First-principles data

Task: estimate the HISS result for N_O in amorphous In-Ga-Zn-O (In:Ga:Zn = 5:1:3) (average over sites) (remark: a learned potential made the glass; not checked against measurements, and a related check on crystals missed; a single hole may be bound too weakly).
Answer: transition level below conduction band (+1/0) 0.98 eV, transition level below conduction band (0/-1) 0.83 eV, transition level above valence band (+1/0) 2.04 eV and transition level above valence band (0/-1) 2.18 eV

Task: estimate the HSE06-D3(BJ)//r²SCAN+rVV10 result for the reaction ZrBr* + F* + HBr(g) → ZrBr2* + HF(g) at a top Zr atom (originally bonded to already come out onto the surface, 6.4 Å from its site, and has 6 F) on fluorinated (-111) surface of monoclinic ZrO2 with 18.0 F atoms per nm² (for a reconstructed variant of the surface, lateral cell area 1.33 nm²) (remark: not checked against measurements; a state may be metastable; the surface has many rebuilt forms, and lower ones may exist; the surface is metastable, as it has a lower form).
Answer: reaction energy of the ligand's uptake 0.11 eV

Task: estimate the HSE06 on r²SCAN geometries result for an In atom (bonded to 6 O; 3.96 Å from the defect) at interstitial H (charge -1; as H on metal; nearest metals Ga at 1.8 Å, In at 1.9 Å, In at 2.7 Å, Ga at 2.9 Å and Ga at 3.4 Å) in amorphous In-Ga oxide (In:Ga = 1:2) (remark: such values missed their lab check, which had only other elements; a learned potential made the glass; usually not the lowest form at this charge; the sign means little, as η is near 1).
Answer: quadrupole coupling C_Q of ¹¹⁵In 200 MHz

Task: estimate the RPBE on r²SCAN geometries result for Ni_{Zr} in zirconium nitride ZrN (#225) (remark: not checked against measurements).
Answer: solution energy (against bulk Ni and bulk Zr) 3.51 eV